r2SCAN run on wurtzite-type Al0.67Sc0.33N with zinc substituted on 8.33% and silicon on 8.33% of the cation sites, stress-free, one quasi-random Al24Sc16Si4Zn4N48 cell, single domain (remark: not checked against measurements) finished: elastic constant C11 = 299 GPa, elastic constant C12 = 142 GPa, elastic constant C13 = 128 GPa, elastic constant C33 = 212 GPa, elastic constant C44 = 93 GPa
rev-vdW-DF2 run on bilayer of GaSe-type In2SSe (S-In-In-Se from the bottom) on InSe sliding from AbbA BccB to AbbA CaaC stacking, sites lettered from the bottom, anions in capitals, strained to a common lattice (remark: not checked against measurements) finished: lattice constant = 3.995 Å, change in the electrostatic potential step (vacuum above minus below) = -24.2 mV, switchable 2D polarization (half the magnitude of the change in the vertical dipole per area) = 0.107 pC/m
r2SCAN run on V_O in amorphous In-Ga-O (In:Ga = 2:1 at. ratio), 180-atom sample no. 8, Fermi level at the conduction band minimum, against ½O2 (remark: a learned potential made the glass; not checked against measurements; the highest saddle's energy is only estimated) finished: lowest formation energy plus long-range migration barrier (charge +2) = 2.21 eV
ωB97M-V//r2SCAN+rVV10 run on HCOOH adsorbed on bare β-Ga2O3(010), coverage 0.73 per nm², reacted: split into CHO2 (on Ga) and H (on O), 1 O-H bond opened (remark: the surface is metastable, as it has a lower form; other products may be lower) finished: reactive adsorption energy from the gas (negative if exothermic) = -3.35 eV